bismuth nickel scandium oxide (BiNi2ScO6) (R3, #146); r²SCAN+U; shear modulus 79 GPa; Young's modulus 205 GPa
B-diniobium pentoxide (C2/c, #15); G0W0 with spin-orbit coupling; calculated band gap 4.20 eV; vs experimental value: Nb2O5 (amorphous): band gap 3.4 eV
ReAl2Sn intermetallic (P21/c, #14); r2SCAN; shear modulus 71 GPa; Young's modulus 177 GPa
BePo (beryllium polonide) (P63mc, #186), temperature: 900, bands: hse06, carriers: electrons, doping: 19; perturbation theory (r²SCAN); electronic permittivity, as AMSET was given it 8.2
bismuth platinum gold oxide (Bi2PtAuO7) (Imma, #74); r2SCAN; formation energy -0.74 eV per atom
3R-copper indium oxide; r²SCAN+U; density 6.37 g/cm³; energy above competing phases 10 meV/atom
Ba1 Co1 Hf4 K3 O12 (P3m1, #156); r²SCAN+rVV10; density 6.95 g/cm³; energy above competing phases 60 meV/atom; cohesive energy 6.42 eV/atom
ScV2MoC3H (R3m, #160); r2SCAN; density 6.00 g/cm³; cohesive energy 6.03 eV/atom; states at Fermi level 0.413 per eV per atom
Li5Si2B12 (Amm2); a learned potential, on a structure that the potential relaxed and DFT didn't; volume by a learned potential, on a structure that it relaxed and DFT didn't 10.66 Å³ per atom; formation energy by a learned potential, on a structure that it relaxed and DFT didn't -0.156 eV per atom; energy above rivals by a learned potential, on a structure that it relaxed and DFT didn't 84 meV per atom
Ge5 P6 Se5 (Pm, #6); HSE06; calculated band gap 0.68 eV
Be3P2 (triberyllium diphosphide) (P213, #198), temperature: 300, bands: hse06, carriers: electrons, doping: 19; phonons at Γ and the response to a field (r²SCAN+rVV10); static permittivity, as AMSET was given it 18.1; polar phonon's effective energy 65 meV
lead tin oxide (PbSn2O6) (P21/c, #14), (111)-oriented surface; r2SCAN; surface energy 1.26 J/m²
WOs intermetallic (P-6m2, #187); r2SCAN; volume 14.9 Å³ per atom
LaNb2O6 (Pmma), double counting: following, kelvin: 600, wavelength: 633; r²SCAN+DMFT at 600 K with no U on the anions; paramagnet's gap in DMFT's optics 0.0 eV
Sc3Al17N17 (P3m1); r2SCAN; width of the hyperbolic range of photon energy 0.16 eV; chroma C* 5; lightness L* 46; redness a* -4; yellowness b* -3; least plasma energy over polarisations 0.00 eV
ordered Ga0.75Al0.25N (Pm, #6); r2SCAN; lattice thermal conductivity in its best direction at 300 K by the Boltzmann equation in r2SCAN 164.85 W/(m K)
ordered Ta0.5Nb0.5N (P63/mmc, #194), (20-21)-oriented surface; r2SCAN; surface energy 2.82 J/m²
SiSe2 (silicon(IV) selenide) (Ibam, #72); HSE06+D3; magnetic moment 0.00 μB per atom
thallium calcium telluride (Tl2CaTe2) (R-3m, #166); r²SCAN+rVV10; density 6.86 g/cm³; energy above competing phases 36 meV/atom; cohesive energy 3.33 eV/atom
ScTiCuAl4Si (Pmm2); PBEsol; shear modulus 80 GPa; Young's modulus 193 GPa
Nb6InSn (Pm-3); r2SCAN (remark: the magnetic order is undecided); magnetic moment 0.14 μB per atom
Ba2CuTaO6 (Fm-3m); r²SCAN+U; density 7.78 g/cm³; energy above competing phases 52 meV/atom
Bi2MgO4 (P42/mbc); r²SCAN+rVV10; calculated band gap 2.66 eV
thallium scandium selenide (TlScSe2) (R-3m, #166), temperature: 900, carriers: electrons, doping: 19; r2SCAN; longitudinal modulus, as AMSET was given it 86 GPa
cobalt arsenide (Co8As) (I4/mmm, #139), double counting: fixed, bands: r2scan, kelvin: 600; r²SCAN+DMFT at 600 K with a fixed double counting; resistivity's change with a tenth of the assumed scattering rate 32 %; paramagnet's electronic thermal conductivity at 600 K by DMFT 26.8 W/(m K)
cesium bismuth telluride (Cs3BiTe3) (C2/c, #15); r²SCAN+rVV10; density 4.80 g/cm³; cohesive energy 2.73 eV/atom
lithium platinum telluride (LiPtTe) (F-43m, #216); r²SCAN+rVV10; magnetic moment 0.00 μB per atom
Bi2 C1 Ca6 (P4/mmm, #123), (102)-oriented surface; r2SCAN (remark: perhaps lowered by a distortion); surface energy 0.72 J/m²
Ni2PdO4 (Cmmm); r²SCAN+U; shear modulus 73 GPa; Young's modulus 188 GPa
SrB2O4 (strontium metaborate) (Pccn, #56); r²SCAN0; electronic permittivity 2.59; lowest optical vibration at Γ 50 cm⁻¹; highest vibration at Γ, with the longitudinal shift 1471 cm⁻¹
indium niobium oxide (InNbO3) (R-3, #148); r²SCAN+rVV10; density 5.05 g/cm³; energy above competing phases 87 meV/atom; cohesive energy 5.90 eV/atom
neodymium lutetium gallium oxide (Nd2LuGa5O12) (I41/acd, #142); HSE06 (remark: 4f levels left out); calculated band gap 5.03 eV